According to GGA-PBEsol, Cs₂CoSe₂ (cesium cobalt selenide) (space group Ibam, no. 72) (ε_biax = +1.6% in the (100) plane) (remark: not the ground state) has a highest spin magnetic moment among all atomic sites of 2.134 μB, a strain energy of 2.215 meV atom⁻¹ and an avg. in-plane stress (+ = tension) of 0.647 GPa.

According to GGA-PBEsol, La₂FeAlO₆ (lanthanum iron aluminum oxide) (space group R-3, no. 148) (ε_biax = +0.5% in the (0001) plane) (remark: doubtful) has a highest spin magnetic moment among all atomic sites of 0.880 μB.

At the optB88-vdW level, Cs2MnFeS4 (space group Imm2) (-3% biaxial strain in the (001) plane) (remark: not the ground state) shows a highest spin magnetic moment among all atomic sites of 2.206 μB.

According to PBE+U, Mn₂VPb₂O₈ (manganese vanadium lead oxide) (space group P2₁/m, no. 11) has a highest spin magnetic moment among all atomic sites of 4.530 μB.

According to r2SCAN+rVV10, CoO₄Sb (space group I-4m2, no. 119) (ε_biax = +1.6% in the (100) plane) (remark: doubtful) has a highest spin magnetic moment among all atomic sites of 1.750 μB.

At the PBE+U level, Na₃Ni₃MnO₈ (sodium nickel manganese oxide) (space group R-3m, no. 166) shows a highest spin magnetic moment among all atomic sites of 3.120 μB.

At the PBE+U level, Tl3Cr2SbO6 (space group C2/m) shows a highest spin magnetic moment among all atomic sites of 2.990 μB.

At the r²SCAN level, Ba2LaMnO5 (space group P21) shows a highest spin magnetic moment among all atomic sites of 3.570 μB.

At the PBE+U level, NaBe3MnF9 (space group P-6c2) shows a highest spin magnetic moment among all atomic sites of 4.700 μB.

According to PBE+U, Co₂GaAlO₅ (cobalt gallium aluminum oxide) (space group P6₃/mmc, no. 194) has a highest spin magnetic moment among all atomic sites of 2.690 μB.

According to r²SCAN, Co₂InCrO₅ (cobalt indium chromium oxide) (space group P6₃/mmc, no. 194) has a highest spin magnetic moment among all atomic sites of 3.050 μB.

According to r²SCAN, Ni₂O₇Si₂Tl₂ (space group Ama2, no. 40) has a highest spin magnetic moment among all atomic sites of 1.710 μB.